DFT results

According to r2SCAN+rVV10, the reaction O-H* + Sb(NMe2)3 → O-Sb(NMe2)2* + HNMe2 (first ligand exchange) on hydroxylated α-cristobalite SiO2(101) with 4.9 single silanols per nm² (1.63 nm² surface cell) has a ΔE_ZPE of the intrinsic activation barrier (adsorbed state → TS) of -0.07 eV, a zero-point energy correction to the transition-state energy relative to the separated reactants of -0.07 eV, a ZPE correction to the adsorption energy of the unreacted adsorbed state of 0.01 eV and a ZPE(separated products) − ZPE(separated reactants) of 0.01 eV.